First-principles data

crystal & functional & remark & result \\
\hline
glassy Si–Zr–Al–Mg–O–N (25.2 at.% Si, 6.4 at.% Zr, 3.4 at.% Al, 2.6 at.% Mg, 44.9 at.% O and 17.4 at.% N) & r2SCAN+rVV10 & a learned potential made the glass & phonon heat capacity C$_{v}$(500 K) in the harmonic approximation 0.835 J/(g K); phonon heat capacity C$_{v}$(600 K) in the harmonic approximation 0.885 J/(g K) \\
amorphous Fe61B20Hf19 & r²SCAN & a learned potential made the glass & mass per unit volume 9.50 g/cm3 \\
glassy Si$_{16.5}$P$_{7.3}$B$_{5.6}$Zr$_{3.6}$O$_{66.9}$ & r2SCAN with HSE06's shift & a learned potential made the glass & calculated Tauc gap 6.006 eV; index of refraction (n) for 633 nm light 1.558 \\
glassy InGeTeS (atomic ratio In:Ge:Te:S = 9:47:14:30) & r2SCAN with HSE06's shift & a learned potential made the glass; this method failed a lab check: Tauc gap, between like materials & calculated Tauc gap 0.545 eV \\